Simulation summary

RPBE run on Nb diffusion along the Σ3(112)[11̄0] symmetric tilt GB in bcc Mo (remark: the same calculation in r2SCAN missed its lab check) finished: segregation energy referenced to the solute's lowest-energy site in bulk Mo (negative values favor segregation) = 0.04 eV